Simulation summary

Calculations on an H atom (neighbours Ga at 1.63 Å (which has 3 O), Zn at 2.02 Å (4 O), In at 2.19 Å (5 O); nearest O at 2.54 and 2.63 Å) at an O vacancy holding one H (charge 0; as H on metal; the missing O was bonded to 2 In, 1 Ga and 1 Zn; nearest metals Ga at 1.8 Å, Zn at 1.8 Å, In at 2.3 Å, In at 3.5 Å and In at 3.6 Å) in amorphous InGaZnO4 (cooled at 270 K/ps) with LAK on r2SCAN geometries (remark: not checked against measurements; a learned potential made the glass; this form is never the stable one in HSE06) yield an isotropic hyperfine coupling a_iso(¹H) of 7.2 MHz, a smallest-magnitude principal value of the ¹H hyperfine tensor of 6.0 MHz, a ¹H hyperfine coupling tensor principal component (intermediate in magnitude) of 6.5 MHz and a ¹H hyperfine coupling tensor principal component (largest in magnitude) of 9.0 MHz.